Computed values

| crystal | symmetry | functional | remark | result |
|---|---|---|---|---|
| ZrHfNi2S6 | P-3m1, no. 164 | r²SCAN+rVV10 | the magnetic order is undecided | magnetization M 0.13 μB per atom |
| Ni2FeGe2As | Pnma, no. 62 | PBEsol | - | calculated E_g 0.00 eV |
| TaFeBaO5 | P-1, no. 2 | r²SCAN+U | - | formation energy from the elements -2.83 eV per atom |
| YCo3Ti2N4 | P1 | r²SCAN | - | density 6.23 g/cm^3; energy relative to competing phases 147 meV atom⁻¹; cohesive energy per atom 5.74 eV per atom; electronic density of states at the Fermi level N(E_F) 0.37 per eV per atom |